Computed values

the aqueous equilibrium [SnF2(H2O)4]²⁺ + F⁻ ⇌ [SnF3(H2O)3]⁺ + H2O
functional: r²SCAN-D4/SMD//B3LYP-D4 with no outer waters
remark: the same calculation in ωB97M-V/SMD missed its lab check; the method's mean absolute error on like measurements is 8.8 log units
binding constant expressed as log10 K at 25 °C: 29.0

substitution equilibrium [In(H2O)6]³⁺ + F⁻ ⇄ [InF(H2O)5]²⁺ + H2O in aqueous medium
functional: LC-ωPBE-D3(BJ)/SMD//B3LYP-D4 with no outer waters
remark: the same calculation in ωB97M-V/SMD missed its lab check; the method's mean absolute error on like measurements is 8.8 log units
binding constant expressed as log10 K at 25 °C: 20.3